RPBE gives Zr2O (zirconium oxide) (P312, #149) (remark: −0.84 eV on another face) an adsorption energy of H by RPBE of -1.103 eV. r2SCAN+rVV10 predicts that Rb4SrCl6 (rubidium strontium chloride) (R-3c, #167) has a bulk modulus of 17 GPa. r2SCAN predicts that the (11-21) surface plane of La2Pd6P3 (lanthanum palladium phosphide) (P-62m, #189) has a surface energy of 1.2 J/m2. r2SCAN predicts that SrNi4P3 (strontium nickel phosphide) (P4/mmm, #123) has a bulk modulus of 111 GPa. r2SCAN+rVV10 predicts that the (110) surface plane of CaSn4Te5 (calcium tin telluride) (I4/mmm, #139) (remark: about 0.8 eV more on a face of like energy) has a semilocal electron affinity of 3.56 eV and a semilocal ionisation energy of 3.94 eV. r2SCAN+U predicts that Ni3(PO4)2 (nickel phosphate) (Cmce, #64) has a shear modulus of 88 GPa and a Young's modulus of 225 GPa. r2SCAN predicts that the (221) Hf8C3N2 surface (C2/m, #12) has a surface energy of 1.9 J/m2. r2SCAN+rVV10 predicts that In16Nb15WO48 (P1) has a density of 5.19 g/cm³, an energy above competing phases of 102 meV/atom and a cohesive energy of 5.88 eV/atom.